## Yb-substituted wurtzite AlN (33.3% cation-site substitution), stress-free, one quasi-random Al32Yb16N48 cell
r²SCAN+rVV10 results
remark: this method missed its lab check
kt²: 16.0 %

## wz-GaN:Li,P with 4.17% Li and 4.17% P as percentages of all cation sites, stress-free, one quasi-random Ga44Li2P2N48 cell
r2SCAN results
remark: not checked against measurements
kt²: 1.3 %

## wz-AlN:Zn,Si with 8.33% Zn and 8.33% Si as percentages of all cation sites, (0001) film at 0% biaxial strain, one quasi-random Al40Zn4Si4N48 cell
LDA results
remark: the same calculation in r2SCAN+rVV10 missed its lab check
kt²: 6.8 %

## wz-GaN:Zn,Nb with 16.7% Zn and 8.33% Nb as percentages of all cation sites, stress-free, one quasi-random Ga36Zn8Nb4N48 cell
PBEsol results
remark: not checked against measurements
kt²: 2.1 %

## Sc-doped wurtzite GaN with Sc on 16.7% of cation sites, confined to alternate (0001) planes, stress-free, Ga40Sc8N48 cell
r2SCAN results
remark: not checked against measurements
kt²: 3.0 %

## wz-AlN:Ca,Ti with 8.33% Ca and 8.33% Ti as percentages of all cation sites, (0001) film at +2% biaxial strain, one quasi-random Al40Ca4Ti4N48 cell
r2SCAN results
remark: the same calculation in r2SCAN+rVV10 missed its lab check
kt²: 14.5 %

## wurtzite AlN with In on 12.5% of the cation sites and Gd on 12.5% of the cation sites, stress-free, one quasi-random Al36In6Gd6N48 cell
PBEsol results
remark: the same calculation in r2SCAN+rVV10 missed its lab check
kt²: 8.2 %

## Mg-substituted wurtzite ZnO (16.7% cation-site substitution), stress-free, one quasi-random Zn40Mg8O48 cell
r2SCAN results
remark: not checked against measurements
kt²: 9.5 %

## wurtzite AlN, (0001) film at +1% biaxial strain
LDA results
remark: the same calculation in r2SCAN+rVV10 missed its lab check
kt²: 10.4 %

## La-substituted wurtzite GaN (16.7% cation-site substitution), stress-free, one quasi-random Ga40La8N48 cell
PBEsol results
remark: not checked against measurements
kt²: 2.5 %

## Sc-substituted wurtzite GaN (58.3% cation-site substitution), stress-free, one quasi-random Sc28Ga20N48 cell
LDA results
remark: not checked against measurements
kt²: 44.0 %

## wz-AlN:In,Y with 16.7% In and 16.7% Y as percentages of all cation sites, stress-free, one quasi-random Al32In8Y8N48 cell
HSE06 results
remark: the same calculation in r2SCAN+rVV10 missed its lab check
kt²: 8.9 %